Computed values

When TeAsCl (P6₃mc) is calculated with rVV10, the calculated bandgap is 0.83 eV.
When LiRhO₂ (R3m) is calculated with HSE06, the calculated bandgap is 3.14 eV.
When Ba4CuAuO4Cl2 (C2/m) is calculated with revTPSS, the calculated bandgap is 2.11 eV.
When Fe4Ag5 (I4/mmm) (on the lattice of Fe4Pt5) is calculated with r²SCAN, the calculated bandgap is 0.00 eV.
We ran HSE06 on NbCuRhAl (P4mm) and found that its calculated bandgap is 0.00 eV.
We ran HSE06 on AcScF₆ (R3̄m) (at 8 GPa) and found that its calculated bandgap is 9.06 eV.
When Mg₂Pd₃In (R3̄m) is calculated with PBEsol, the calculated bandgap is 0.00 eV.
We ran LDA on Hf₃ZrSe₈ (P3̄m1) (at 4 GPa) and found that its calculated bandgap is 0.00 eV.
We ran r2SCAN+D3(BJ) on Ga₃BAs₄ (P4̄m2) and found that its calculated bandgap is 0.82 eV.
We ran PBEsol on Y₄ZrTa₃As₄ (C2/m) and found that its calculated bandgap is 0.00 eV.
When TiMo2Pt (F-43m) is calculated with vdW-DF-cx, the calculated bandgap is 0.00 eV.
We ran HSE03 on MgYCu₂ (P4/mmm) (on the lattice of MgScCu2) and found that its calculated bandgap is 0.00 eV.